* reaction Ru(EtCp)(dmpd)* + O* → Ru(EtCp)* + CH3C(CH2)CHC(CH3)CH2O* on Ru(10-11), dmpd: 2,4-dimethylpentadienyl: r²SCAN+rVV10//rev-vdW-DF2 (remark: this method puts whole depositions too far uphill) reaction energy (each species adsorbed separately) -2.39 eV
* silicon-rich hydrogenated amorphous silicon nitride (SiN:H) with 13% H (modelled as Si52N56H16), reaction Si-Si + NH3 → Si-NH2 + H-Si of one molecule with one Si-Si bond, lowest found in a search over such bonds: rev-vdW-DF2 on r²SCAN+rVV10 geometries (remark: barely checked against measurements; the glass is a bond-switching model; probably about 0.2 eV too low, to judge by coupled cluster on molecules; a higher saddle may lie on the way) transition-state energy (relative to the free gas and the empty glass) 0.66 eV